{"compound": "tetragonal Al3W2V", "space_group": "#123", "method": "DFT-r2SCAN", "ρ_calc [g/cc]": 9.310, "mean NN distance [Å]": 2.702, "a [Å]": 3.306, "c-axis lattice parameter [Å]": 8.151, "mean first-shell distance at the Al site [Å]": 2.839}
{"compound": "tetragonal MoVSi", "space_group": "#129", "method": "DFT-r2SCAN", "ρ_calc [g/cc]": 7.025, "mean NN distance [Å]": 2.500, "a [Å]": 3.475, "c-axis lattice parameter [Å]": 6.851, "⟨dNN⟩ (Mo site, 5-fold coordination) [Å]": 2.543}
{"compound": "monoclinic Ba3SrZn2S6", "space_group": "#8", "method": "DFT-r2SCAN", "ρ_calc [g/cc]": 4.229, "mean NN distance [Å]": 2.717, "a [Å]": 21.33, "cell parameter along the b axis [Å]": 4.051, "c-axis lattice parameter [Å]": 7.937, "β (conventional cell) [degrees]": 109.6}
{"compound": "tetragonal Ni3Zn", "space_group": "#123", "method": "DFT-r2SCAN", "ρ_calc [g/cc]": 9.062, "mean NN distance [Å]": 2.464, "a [Å]": 2.535, "c-axis lattice parameter [Å]": 6.888, "⟨dNN⟩ (Ni site, 12-fold coordination) [Å]": 2.492}
{"compound": "PtTiTe3S", "space_group": "P3m1", "method": "rVV10", "ρ_calc [g/cc]": 7.023, "mean NN distance [Å]": 2.669, "a [Å]": 3.915, "c-axis lattice parameter [Å]": 11.72, "⟨dNN⟩ (Ti site, 6-fold coordination) [Å]": 2.693}
{"compound": "trigonal Ti2TaC3", "space_group": "#164", "method": "DFT-PBEsol", "ρ_calc [g/cc]": 8.426, "mean NN distance [Å]": 2.168, "a [Å]": 3.079, "c-axis lattice parameter [Å]": 7.506, "⟨dNN⟩ (Ti site, 6-fold coordination) [Å]": 2.165}
{"compound": "trigonal CoPdNi2In", "space_group": "#156", "method": "DFT-r2SCAN", "ρ_calc [g/cc]": 9.042, "mean NN distance [Å]": 2.441, "a [Å]": 3.986, "c-axis lattice parameter [Å]": 5.306, "⟨dNN⟩ (Ni site, 11-fold coordination) [Å]": 2.568}
{"compound": "Y3ZnCu2", "space_group": "P4/mmm", "method": "DFT-r2SCAN", "ρ_calc [g/cc]": 5.944, "mean NN distance [Å]": 3.008, "a [Å]": 3.490, "c-axis lattice parameter [Å]": 10.53, "⟨dNN⟩ (Zn site, 8-fold coordination) [Å]": 3.072}
{"compound": "Zr2SiN", "space_group": "R-3m", "method": "DFT-r2SCAN", "ρ_calc [g/cc]": 5.945, "mean NN distance [Å]": 2.411, "a [Å]": 3.300, "c-axis lattice parameter [Å]": 19.95, "⟨dNN⟩ (Si site, 12-fold coordination) [Å]": 3.062}
{"compound": "hexagonal YAlSn", "space_group": "#187", "method": "DFT-r2SCAN", "ρ_calc [g/cc]": 5.460, "mean NN distance [Å]": 2.834, "a [Å]": 4.505, "c-axis lattice parameter [Å]": 4.060, "⟨dNN⟩ (Y site, 12-fold coordination) [Å]": 3.299}
{"compound": "tetragonal LiAgZnGeTe4", "space_group": "#82", "method": "DFT-r2SCAN", "ρ_calc [g/cc]": 5.283, "mean NN distance [Å]": 2.658, "a [Å]": 6.085, "mean Li–neighbor distance (4 nearest neighbors) [Å]": 2.706, "mean Ag–neighbor distance (4 nearest neighbors) [Å]": 2.767}
{"compound": "BaAuGa2Si", "space_group": "I4mm", "method": "DFT-r2SCAN", "ρ_calc [g/cc]": 7.590, "mean NN distance [Å]": 2.765, "a [Å]": 4.526, "c-axis lattice parameter [Å]": 10.72, "⟨dNN⟩ (Ga site, 4-fold coordination) [Å]": 2.662}
{"compound": "monoclinic Ag3In2I5", "space_group": "#12", "method": "DFT-HSE06", "ρ_calc [g/cc]": 5.764, "mean NN distance [Å]": 3.009, "a [Å]": 15.00, "cell parameter along the b axis [Å]": 4.455, "c-axis lattice parameter [Å]": 12.09, "β (conventional cell) [degrees]": 122.1}
{"compound": "tetragonal SrLa2Hg3", "space_group": "#123", "method": "DFT-r2SCAN", "ρ_calc [g/cc]": 8.842, "mean NN distance [Å]": 3.373, "a [Å]": 3.923, "c-axis lattice parameter [Å]": 11.80, "⟨dNN⟩ (Sr site, 8-fold coordination) [Å]": 3.485}
{"compound": "Li2Pb2PSb", "space_group": "R3m", "method": "DFT-PBEsol", "ρ_calc [g/cc]": 6.066, "mean NN distance [Å]": 2.807, "a [Å]": 4.421, "c-axis lattice parameter [Å]": 28.20, "⟨dNN⟩ (Pb site, 10-fold coordination) [Å]": 3.293}
{"compound": "trigonal PtAl", "space_group": "#156", "experiment": "PtAl (P213): density = 12.8 g/cm³ (X-ray)", "method": "DFT-r2SCAN", "ρ_calc [g/cc]": 12.17, "mean NN distance [Å]": 2.543, "a [Å]": 2.918, "c-axis lattice parameter [Å]": 12.33, "⟨dNN⟩ (Pt site, 12-fold coordination) [Å]": 2.800}
{"compound": "SnSiP2", "space_group": "I-42d", "method": "DFT-r2SCAN", "ρ_calc [g/cc]": 3.993, "mean NN distance [Å]": 2.403, "a [Å]": 6.556, "c-axis lattice parameter [Å]": 8.079, "⟨dNN⟩ (Sn site, 4-fold coordination) [Å]": 2.857}
{"compound": "tetragonal PbCdSe2", "space_group": "#129", "method": "DFT-r2SCAN", "ρ_calc [g/cc]": 7.489, "mean NN distance [Å]": 2.784, "a [Å]": 4.260, "c-axis lattice parameter [Å]": 11.67, "⟨dNN⟩ (Cd site, 6-fold coordination) [Å]": 2.922}
{"compound": "monoclinic yttrium(III) sulfide (Y2S3)", "space_group": "#15", "experiment": "Y2S3 (δ, P21/m): density = 3.87 g/cm³", "method": "DFT-r2SCAN", "ρ_calc [g/cc]": 3.517, "mean NN distance [Å]": 2.700, "a [Å]": 6.983, "cell parameter along the b axis [Å]": 11.60, "c-axis lattice parameter [Å]": 6.791, "β (conventional cell) [degrees]": 109.8}
{"compound": "rhombohedral PbGeSi8", "space_group": "#160", "method": "DFT-r2SCAN", "ρ_calc [g/cc]": 3.808, "mean NN distance [Å]": 2.385, "a [Å]": 3.952, "c-axis lattice parameter [Å]": 48.79, "⟨dNN⟩ (Pb site, 4-fold coordination) [Å]": 2.578}
{"compound": "orthorhombic MgZn3O4", "space_group": "#47", "method": "DFT-r2SCAN", "ρ_calc [g/cc]": 6.112, "mean NN distance [Å]": 2.120, "a [Å]": 3.016, "cell parameter along the b axis [Å]": 4.254, "c-axis lattice parameter [Å]": 6.023, "⟨dNN⟩ (Zn site, 6-fold coordination) [Å]": 2.135}
{"compound": "Ca2PtSe", "space_group": "P4/mmm", "method": "DFT-r2SCAN", "ρ_calc [g/cc]": 5.764, "mean NN distance [Å]": 2.942, "a [Å]": 4.161, "c-axis lattice parameter [Å]": 5.895, "⟨dNN⟩ (Ca site, 6-fold coordination) [Å]": 2.944}
{"compound": "rhombohedral ZrNiSi4", "space_group": "#166", "method": "DFT-r2SCAN", "ρ_calc [g/cc]": 4.648, "mean NN distance [Å]": 2.377, "a [Å]": 3.694, "c-axis lattice parameter [Å]": 23.79, "⟨dNN⟩ (Zr site, 8-fold coordination) [Å]": 2.777}
{"compound": "monoclinic In6N3S2O", "space_group": "#12", "method": "DFT-r2SCAN", "ρ_calc [g/cc]": 6.997, "mean NN distance [Å]": 2.380, "a [Å]": 6.110, "cell parameter along the b axis [Å]": 10.76, "c-axis lattice parameter [Å]": 6.172, "β (conventional cell) [degrees]": 108.5}